First-principles data

formula, symmetry, system, method, enthalpy of dissolution per Mo atom [eV], dissolution energy of molybdenum at saturation [eV], Mo solute misfit volume ΔV [Å^3]
Ta4SiC2, Cmcm, isolated Mo solute atom, r²SCAN, -0.17, 0.80, -2.2